DFT results

compound & symmetry & system & theory & A(¹³C) principal value (smallest in magnitude) [MHz] & intermediate-magnitude principal value of the ¹³C hyperfine tensor [MHz] & largest-magnitude principal value of the ¹³C hyperfine tensor [MHz] & core polarisation term of the ¹³C isotropic HFCC [MHz] \\
\hline
4H-SiC & P63mc & O on C's site next to P on Si's site, 4H polytype, charge +2, spin 1/2, on the hexagonal site of C and the quasi-cubic site of Si, about Cs symmetry, nucleus: C with 4 Si at 1.88 to 1.89 Å, 4.58 Å from the atom with the most spin & HSE06 & 9.88 & 10.0 & 16.1 & -1.96 \\